r²SCAN predicts that an O atom (bonded to 2 In and 1 Ga; 2.90 Å from the defect) at interstitial H (charge -1; as H on metal; nearest metals In at 1.8 Å, In at 2.0 Å, Ga at 3.0 Å, Ga at 3.0 Å and In at 3.1 Å) in amorphous InGaZnO4 (remark: not checked against measurements; a learned potential made the glass; usually not the lowest form at this charge; includes a lasting rearrangement of the glass; without the cell's charged background, about 0.2 eV higher per unit of positive charge; with the core hole its sign may differ) has an O 1s XPS binding energy shift (initial-state approximation) referenced to the mean of all O sites in the defect-free film of -0.41 eV and an initial-state ΔBE(O 1s) vs. the same atom without the defect of 0.09 eV.